First-principles data

| Formula | Symmetry | Case | Theory | Remark | ¹³⁹La isotropic hyperfine coupling constant [MHz] | Axial component T of the ¹³⁹La A-tensor (A∥ = a_iso + 2T) [MHz] |
|---|---|---|---|---|---|---|
| hexagonal La2O3 | P-3m1 | Si on La's site next to interstitial O, charge 0, spin 1/2, about C1 symmetry, nucleus: La with 7 O at 2.35 to 2.74 Å, 2.64 Å from the atom with the most spin, mean of 2 alike | HSE06 hybrid DFT | this charge is never the stable one; the isotropic part lacks core polarization | -11.2 | -1.18 |
| α-Al2O3 | R-3c | La on Al's site next to interstitial Cu, charge +3, spin 1, about C1 symmetry, nucleus: La with 9 O at 2.12 to 2.89 Å, part of the defect, 4.09 Å from the atom with the most spin | r²SCAN on HSE06 geometries | hardly checked against measurements for such a metal; the isotropic part lacks core polarization | 7.24 | 4.17 |
| monoclinic ZrO₂ | - | zirconium-site scandium paired with zirconium-site lanthanum, charge -1, spin 1/2, about C1 symmetry, nucleus: La with 7 O at 2.25 to 2.48 Å, part of the defect, 2.37 Å from the atom with the most spin | DD-PBE0 on HSE06 geometries | this charge is never the stable one; the isotropic part lacks core polarization | 129 | 35.1 |
| HfZrO4 | Pc | La on Zr's site next to interstitial H, polar orthorhombic phase, Hf and Zr in alternate (001) planes, charge -1, spin 1/2, about C1 symmetry, nucleus: La with 8 O at 2.21 to 2.93 Å and 1 H at 2.94 Å, part of the defect, 4.03 Å from the atom with the most spin | PBEsol on HSE06 geometries | hardly checked against measurements for such a metal; this charge is never the stable one; the isotropic part lacks core polarization | -1.24 | 0.16 |